CoTaTe₂ [P2₁/c], compare: structure / RPBE against the same structure / ΔE (RPBE) relative to the lower-lying structure in the trial report 66 meV per atom
Th₂N₂Te [P-3m1], compare: structure / RPBE against the same structure / ΔE (RPBE) relative to the lower-lying structure in the trial report 76 meV per atom